Simulation summary

## Co impurity at the fcc Rh Σ9 (221)[1-10] symmetric tilt GB, replacing Rh, 4.62 solute atoms per nm²
r²SCAN results
d_min(Co-Rh): 2.39 Å
minimum Co-Co distance: 2.69 Å
Bader charge of the Co solute: 0.39 e
grain boundary expansion relative to the clean boundary, measured along the boundary normal: -0.16 Å
magnetic moment of the Co impurity: 2.11 μ_B